Simulation summary

With HSE06-D3(BJ)//r2SCAN+rVV10, we obtain for the reaction Ga(HCOO)* + F* + HCOOH(g) → Ga(HCOO)2* + HF(g) at a top Ga atom (originally bonded to 3 F and 2 O) on fluorinated β-Ga2O3(010), with 11.6 F per nm² (1.37 nm² cell) (remark: not checked against measurements; the surface is metastable, as it has a lower form) a reaction energy of ligand uptake of -0.48 eV.
With HSE06-D3(BJ)//r2SCAN+rVV10, we obtain for the reaction Al* + F* + H(Me2amd)(g) → Al(Me2amd)* + HF(g) (Me2amd = N,N'-dimethylacetamidinate) at a top Al atom (originally bonded to 3 O and 3 F) on fluorinated α-Al2O3(0001) with 15.3 F/nm² (1.37 nm² cell) (remark: not checked against measurements) a reaction energy of ligand uptake of 2.04 eV.
With ωB97M-V//r2SCAN+rVV10, we obtain for the reaction HfBr2* + F* + HBr(g) → HfBr3* + HF(g) at the added Hf atom (originally bonded to 6 F) on (100) HfF4 with one additional HfF4 unit (1.52 nm² cell) (remark: not checked against measurements) a reaction energy of ligand uptake of 0.28 eV.
With HSE06-D3(BJ)//r2SCAN+rVV10, we obtain for the reaction AlH2* + F* + SiH4(g) → AlH3* + SiH3F(g) at a top Al atom (originally bonded to 5 F) on amorphous AlF3 (a-AlF3) (1.39 nm² cell) (remark: not checked against measurements; a state may be metastable; one site of one small amorphous model) a reaction energy of ligand uptake of 1.09 eV.
With HSE06-D3(BJ)//r2SCAN+rVV10, we obtain for the reaction Hf(HCOO)2* + Cl* + HCOOH(g) → Hf(HCOO)3* + HCl(g) at a top Hf atom (originally bonded to 4 O and 3 Cl) on Cl-terminated m-HfO2(-111) (9.2 Cl nm⁻²) (1.31 nm² cell) (remark: not checked against measurements; includes the strain of a crowded layer; may include a rearrangement of the surface) a reaction energy of ligand uptake of -0.10 eV.
Calculations on the reaction Hf(acac)2* + F* + Sn(acac)2(g) → Hf(acac)3* + SnF(acac)(g) at a top Hf atom (originally bonded to 6 F) on (100) facet of HfF4 (1.52 nm² cell) with r2SCAN+rVV10 (remark: not checked against measurements; a state may be metastable) yield a reaction energy of ligand uptake of 0.31 eV.
Calculations on the reaction La* + F* + Hdmae(g) → La(dmae)* + HF(g) (dmae = 2-dimethylaminoethoxide) at a top La atom (originally bonded to 9 F) on (0001) facet of LaF3 (1.33 nm² cell) with ωB97M-V//r2SCAN+rVV10 (remark: not checked against measurements) yield a reaction energy of ligand uptake of -0.31 eV.
Calculations on the reaction Zn* + Htfac(g) → Zn(tfac)* + H* (on O) (tfac = trifluoroacetylacetonate) at a top Zn atom (originally bonded to 3 O) on bare wurtzite ZnO(10-10) (1.34 nm² cell) with r2SCAN+rVV10 (remark: not checked against measurements) yield a reaction energy of ligand uptake of -2.49 eV.